DFT results

Formula	Case	Theory	Remark	Result
a Si dangling bond (backed by three C) near the interface of SiO2 on the polar faces of 4H-SiC	0.8 Å into the 4H-SiC from interface 1, the Si face, (0001), of 4H-SiC against SiO2, total charge 0, reaction: Si-H → H in one of that atom's back bonds	RPBE	one path at one site in one model; the same calculation in HSE06 missed its lab check	activation energy of the forward reaction 3.15 eV; E_a,rev 0.16 eV; ΔE = E_final − E_initial 2.99 eV
dangling bond on a Si atom back-bonded to two Si atoms and one Ge atom near the interface of nitrided SiO₂ with Si₀.₇₅Ge₀.₂₅(110) pseudomorphically strained to Si	0.6 Å into the Si0.75Ge0.25 from interface 1, total charge 0, reaction: Si• + H2 → Si-H + H	LC-ωPBE	one path at one site in one model; the released atom ends up bonded, not free; an end point may not be fully relaxed; more than one step, with one saddle converged; the same calculation in HSE06 missed its lab check	activation energy of the forward reaction 0.98 eV